Computed values

Zr3CoAl3Ge2 in P-62m, hexagonal | r²SCAN | average partial charge on zirconium by Bader partitioning 1.37 e | average partial charge on cobalt by Bader partitioning -3.25 e | average partial charge on aluminum by Bader partitioning 1.23 e | average partial charge on germanium by Bader partitioning -2.28 e
YFe3Ge2 in C2/m, monoclinic | r²SCAN | average partial charge on yttrium by Bader partitioning 1.64 e | average partial charge on iron by Bader partitioning 0.09 e | average partial charge on germanium by Bader partitioning -0.96 e
RaNiCm2O5 in Immm | r2SCAN+U | average partial charge on radium by Bader partitioning 1.58 e | average partial charge on nickel by Bader partitioning 1.25 e | average QTAIM charge on Cm 2.03 e | average partial charge on oxygen by Bader partitioning -1.38 e
Na3InAs2 in P21/c | r²SCAN | average partial charge on sodium by Bader partitioning 0.82 e | average partial charge on indium by Bader partitioning 0.59 e | average partial charge on arsenic by Bader partitioning -1.52 e
CsFe(SO4)2 in P-3m1, trigonal | r2SCAN+U | average partial charge on cesium by Bader partitioning 0.93 e | average partial charge on iron by Bader partitioning 2.12 e | average partial charge on sulfur by Bader partitioning 4.14 e | average partial charge on oxygen by Bader partitioning -1.42 e
PtGa2Al in Cmcm, orthorhombic | r²SCAN | average partial charge on platinum by Bader partitioning -2.37 e | average partial charge on gallium by Bader partitioning 0.31 e | average partial charge on aluminum by Bader partitioning 1.76 e
K2Tl2HgBr6 in C2/m, monoclinic | r2SCAN+rVV10 | average partial charge on potassium by Bader partitioning 0.84 e | average partial charge on thallium by Bader partitioning 0.68 e | average partial charge on mercury by Bader partitioning 0.77 e | average partial charge on bromine by Bader partitioning -0.63 e
Mg6In2Ga in C2/m, monoclinic | r²SCAN | average partial charge on magnesium by Bader partitioning 1.25 e | average partial charge on indium by Bader partitioning -2.62 e | average partial charge on gallium by Bader partitioning -2.19 e